PET-OMat-S (machine-learned potential) run on rhombohedral NbTiC₂ [R3̄m], N-for-C substitution (N_{C}), 1 of 14 replaced finished: substitution energy E_sub = -1.38 eV